MgCp2 adsorbed on dried amorphous SiO2, with strained, exposed Si and 1.4 free OH per nm², coverage 0.69 per nm², intact
functional: r2SCAN+rVV10
remark: partly dissociated, with a bond stretched by over 18%; one small patch, and a learned potential made the glass; the surface is metastable, as it has a lower form; at best metastable, as a reacted form is lower in r2SCAN+rVV10
substrate deformation energy E_def,sub: 2.21 eV
deformation energy of the adsorbate: 2.21 eV
interaction energy of the deformed adsorbate and surface: -5.50 eV
nonlocal correlation contribution to the adsorption energy (dispersion): -0.40 eV

pristine iridium (111) substrate, surface Ir atom (bonded to 9 Ir, and to C and Al of the adsorbate; 0.2 Å above the adsorbate-free surface's top heavy atom) beside intact adsorbed AlMe2(OiPr), adsorbate coverage of 0.98 per nm²
functional: r2SCAN on r2SCAN+rVV10 geometries
remark: partly dissociated, with a bond stretched by over 18%
Ir Bader charge (ground state): -0.17 e
Bader atomic charge q(Ir) in the core-hole final state, hole charge counted: -0.30 e

free-standing (0001) film of 4 cation layers cut from layered hexagonal (P63/mmc) AlN, 3.3 x 3.3 x 4.1 Å reference cell for hkl, uncovered surfaces
functional: one-shot HSE06 on r2SCAN+rVV10 orbitals and geometries
remark: not checked against measurements; the k-mesh can miss a band edge
average bulk-based EA of the two surfaces: 0.82 eV

beta-Ga2O3 in C2/m, Mn on Ga's site, charge 0, spin 2, on the Ga site with 6 O at a mean 2.00 Å, about C1 symmetry, nucleus: Mn with 6 O at 1.92 to 2.21 Å, part of the defect and with the most spin
functional: DD-PBE0 on HSE06 geometries
remark: transition-metal guests' couplings missed their lab check; the orbital term is left out, and may be large
isotropic ⁵⁵Mn HFC a_iso: -133 MHz
⁵⁵Mn anisotropic hyperfine coupling b (A∥ = a + 2b): 32.7 MHz

melt-quenched amorphous InGaZnO4 (quench rate 270 K/ps), Zn atom (bonded to 4 O; 3.11 Å from the defect) at an O vacancy (charge +2; the missing O was bonded to 1 In, 1 Ga and 1 Zn; nearest metals Zn at 2.0 Å, In at 2.3 Å, Ga at 2.5 Å, Zn at 3.1 Å and In at 3.3 Å)
functional: HSE06 on r2SCAN geometries
remark: such values missed their lab check; a learned potential made the glass
⁶⁷Zn quadrupole coupling constant (C_Q): 19.8 MHz

fluorite CoSi2 Σ11 (113)[1-10] STGB containing Mg substituted for Co, 1.07 solutes per nm² of boundary
functional: DFT (r2SCAN)
remark: not checked against measurements
E_seg (best site, relative to the matching site in bulk CoSi2, negative if bound): -2.44 eV

gas-phase reaction Si(nPr)Cl3 + NH3 → Si(nPr)Cl2(NH2) + HCl
functional: r2SCAN-D4//PBE0-D3(BJ)
reaction enthalpy at 298 K: 29.4 kJ mol⁻¹

two-atom system of uncharged Y and Au in free space, lowest state identified, atoms colliding head-on, vs. initial relative kinetic energy
functional: scalar-relativistic LDA
remark: not checked against measurements
minimum approach distance at an energy of 1 eV: 1.887 Å
minimum approach distance at an energy of 3 eV: 1.818 Å
minimum approach distance at an energy of 10 eV: 1.661 Å
minimum approach distance at an energy of 30 eV: 1.453 Å
minimum approach distance at an energy of 100 eV: 1.193 Å
minimum approach distance at an energy of 300 eV: 0.960 Å